DFT results

Compound; Case; Method; Remark; Slab energy in excess of the bulk crystal and free H2O at 0 K, divided by the total area of both surfaces [J/m^2]; E − E_ref (ref.: bulk monoclinic P21/c with isolated H2O at 0 K) [meV per cation]
a free-standing (001) film of 6 cation layers cut from polar orthorhombic (Pca21) Hf0.5Zr0.5O2; polar axis c, Hf and Zr in alternate planes, with 1 H2O taken up on each face per 26 Å² cell, faces named by its polarization as cut; r2SCAN on r2SCAN+rVV10 geometries; "not checked against measurements; the film left that phase as it relaxed, and what it became depends on the search"; 0.447; 178.4